Formula & Symmetry & Method & Net moment [μB/atom] \\
\hline
MnFe6Ni7 & P4/mmm & BEEF-vdW & 1.49 \\